At the r²SCAN level, Ta5TiC6 (space group C2/m) (+3% biaxial strain in the (001) plane, other dimensions held) shows a mean nearest-neighbour (NN) spacing of 2.257 Å, a minimum distance from Ti to its nearest neighbors of 2.260 Å and a maximum first-shell Ti–neighbour separation r_max of 2.267 Å.